Compound, Space group, Functional, Formation enthalpy [eV/atom]
C15LiNb10S6Ta6Ti2, "C2/m, #12", DFT (r2SCAN), -0.89